Computed values

trigonal RuOsSrO6 (space group P312, No. 149) | r2SCAN | max. Γ phonon freq. (computed cell): 693.6 cm^-1
orthorhombic NaHCl2 (space group Pnnm, No. 58) | PBEsol | max. Γ phonon freq. (computed cell): 1144 cm^-1
trigonal Ga2LaCaSi2 (space group P-3m1, No. 164) | PET-OMAD-S (machine-learned potential) | max. Γ phonon freq. (computed cell): 356.6 cm^-1
tetragonal InNaCs2Br2Cl4 (space group I4/mmm, No. 139) | r2SCAN+D3(BJ) | max. Γ phonon freq. (computed cell): 267.6 cm^-1
BaCa2SrTaNbO9 (space group P3m1) | MACE-MPA-0 (machine-learned potential) | max. Γ phonon freq. (computed cell): 846.9 cm^-1
orthorhombic Hg3CdTe4 (space group Amm2, No. 38) | PBEsol | max. Γ phonon freq. (computed cell): 152.2 cm^-1 | mixing energy relative to CdTe and HgTe in the P42/mnm structure: 3.105 meV/atom
triclinic SiGe3O8 (space group P1, No. 1) | PBEsol | max. Γ phonon freq. (computed cell): 1038 cm^-1 | mixing energy relative to GeO2 and SiO2 in the C2 structure: 7.317 meV/atom
orthorhombic Si6C3Sn2Ge (space group Fmm2, No. 42) | r2SCAN | max. Γ phonon freq. (computed cell): 701.6 cm^-1 | mixing energy relative to Si2CSn and Si2CGe in the Fmm2 structure: 1.067 meV/atom
Al3InN4 (space group P-43m) | PBEsol | max. Γ phonon freq. (computed cell): 675.2 cm^-1 | mixing energy relative to AlN and InN in the F-43m structure: 48.44 meV/atom
KLiI2 (space group Cmcm) | PBEsol | max. Γ phonon freq. (computed cell): 325.7 cm^-1
monoclinic NaK3C4N4 (space group Pm, No. 6) | PBEsol | max. Γ phonon freq. (computed cell): 2105 cm^-1
monoclinic HgTi2IBr3 (space group Cm, No. 8) | PBEsol | max. Γ phonon freq. (computed cell): 319.4 cm^-1 | mixing energy relative to Ti2HgBr4 and Ti2HgI4 in the C2/m structure: 8.251 meV/atom
Ga2Al2P3Sb (space group Cmm2) | HSE06 | max. Γ phonon freq. (computed cell): 415.5 cm^-1
La4AuAl (space group P4/mmm) | r2SCAN (remark: doubtful: the cells may differ in a second way, such as a distortion that only some of them made, so their differences needn't come from the stated change) | max. Γ phonon freq. (computed cell): 206.4 cm^-1
monoclinic Zn3AgKS4 (space group Cm, No. 8) | PBEsol | max. Γ phonon freq. (computed cell): 344.1 cm^-1
orthorhombic Be4SeS3 (space group Amm2, No. 38) | r2SCAN | max. Γ phonon freq. (computed cell): 609.0 cm^-1 | mixing energy relative to BeS and BeSe in the P42/mnm structure: 11.17 meV/atom
InBiS2 (space group R-3m) | r2SCAN | max. Γ phonon freq. (computed cell): 215.0 cm^-1
orthorhombic MnSe (space group Pmc2_1, No. 26), with the lattice vectors of MnS | r2SCAN | max. Γ phonon freq. (computed cell): 288.5 cm^-1 | largest atomic spin magnetic moment: 4.157 μB
monoclinic GeS2 (space group P2_1, No. 4) | PET-MAD-S 1.6 (machine-learned potential) | max. Γ phonon freq. (computed cell): 435.6 cm^-1
Sn3PbS3Se (space group Pmmm) | WC | max. Γ phonon freq. (computed cell): 222.5 cm^-1
triclinic AlAgGeSe3S (space group P1, No. 1) | r2SCAN | max. Γ phonon freq. (computed cell): 414.5 cm^-1 | mixing energy relative to AgAlGeSe4 and AgAlGeS4 in the I-4 structure: 2.950 meV/atom
wurtzite HgTe | PBEsol | max. Γ phonon freq. (computed cell): 142.9 cm^-1
monoclinic SbS2 (space group P2_1, No. 4) | r2SCAN+D3(BJ) | max. Γ phonon freq. (computed cell): 496.3 cm^-1
rhombohedral Cd5ZnO6 (space group R32, No. 155) | r2SCAN | max. Γ phonon freq. (computed cell): 498.2 cm^-1
rhombohedral FeF3 (space group R-3c) | PBEsol (remark: not the ground state) | max. Γ phonon freq. (computed cell): 615.6 cm^-1 | largest atomic spin magnetic moment: 4.091 μB [observed: ordered moment 4.45 μB (rhombohedral, for Fe, neutron diffraction)]
tetragonal AuKCs3Cl3 (space group P4/mmm, No. 123) | HSE06 | max. Γ phonon freq. (computed cell): 108.0 cm^-1 | mixing energy relative to K4AuCl3 and Cs4AuCl3 in the Pm-3m structure: 18.54 meV/atom
triclinic Hg6S2TeSe3 (space group P1, No. 1) | r2SCAN | max. Γ phonon freq. (computed cell): 254.9 cm^-1 | mixing energy relative to Hg3SSe2 and Hg3STe2 in the Cmc21 structure: 3.295 meV/atom
orthorhombic HgNa2Br2Cl2 (space group Cmmm, No. 65) | PET-OMAD-S+D3(BJ) (machine-learned potential) | max. Γ phonon freq. (computed cell): 211.0 cm^-1
cubic TlIrMnTa (space group F-43m, No. 216) | r2SCAN | max. Γ phonon freq. (computed cell): 233.2 cm^-1
Si2SeS3 (space group P21) | HSE06+D3 | max. Γ phonon freq. (computed cell): 609.1 cm^-1 | mixing energy relative to SiS2 and SiSe2 in the P21/c structure: 4.257 meV/atom
AlSnGe2C3N (space group Pm) | HISS | max. Γ phonon freq. (computed cell): 845.3 cm^-1 | mixing energy relative to AlSn3C3N and AlGe3C3N in the Pm structure: 53.14 meV/atom
Ag2Bi2SeSF4 (space group Amm2) | PET-MAD-S 1.6 (machine-learned potential) | max. Γ phonon freq. (computed cell): 383.6 cm^-1